First-principles data

Tl2Ag2NpSe4 in C2/m
functional: r²SCAN+rVV10
ΔE to next VB (same spin): 0.21 eV

beta-quartz-type FePO₄
functional: r²SCAN+U
ΔE to next VB (same spin): 0.00 eV